Calculated properties

Task: estimate the r2SCAN meta-GGA result for HoCu2Si2 (holmium copper silicide) (I4/mmm, tetragonal).
Answer: shortest Si–Si distance 2.33 Å, shortest Cu–Si bond length 2.37 Å and shortest Ho–Si bond length 3.02 Å

Task: estimate the r2SCAN meta-GGA result for Y3Zn2Al7 (R-3m).
Answer: shortest Zn–Al bond length 2.61 Å, shortest Al–Al distance 2.71 Å, shortest Y–Al bond length 3.16 Å and shortest Y–Zn bond length 3.19 Å

Q: What does r2SCAN meta-GGA give for Ti4Ir3Zn (Fmmm)?
A: The shortest Ti–Ir bond length is 2.67 Å and the shortest Ti–Zn bond length is 2.71 Å.

Q: What does r²SCAN+rVV10 give for Hg3SbI3 (Pm, monoclinic)?
A: The shortest Hg–Sb bond length is 2.67 Å and the shortest Hg–I bond length is 2.75 Å.

Task: estimate the r2SCAN meta-GGA result for CaRh4Si3 (calcium rhodium silicide) (P4/mmm, tetragonal).
Answer: shortest Rh–Si bond length 2.34 Å and shortest Ca–Si bond length 3.12 Å

Q: What does r2SCAN meta-GGA give for CaZrGeO5 (C2/c, monoclinic)?
A: The shortest Ge–O bond length is 1.75 Å, the shortest Zr–O bond length is 2.02 Å and the shortest Ca–O bond length is 2.24 Å.

Q: What does r2SCAN meta-GGA give for Sc2CoP (scandium cobalt phosphide) (P21/m, monoclinic)?
A: The shortest Co–P bond length is 2.34 Å and the shortest Sc–Co bond length is 2.60 Å.

Q: What does r²SCAN+rVV10 give for Fr2AgCmBr6 (Fm-3m, cubic)?
A: The shortest Ag–Br bond length is 2.82 Å, the minimum Cm–Br interatomic distance is 2.83 Å and the shortest Fr–Br bond length is 3.99 Å.